crystal; space group; case; functional; magnetic-ion contribution to the states at the poorer edge of that gap [%]
orthorhombic FeTlO₃; Pnma; double counting: following, kelvin: 600; PBEsol+DMFT at 600 K; 0.0